DFT results

⅔ H + ⅓ SH on Si(111) at −1.5% strain
functional: VASP (HSE06)
ionisation energy: 5.09 eV
EA: 4.06 eV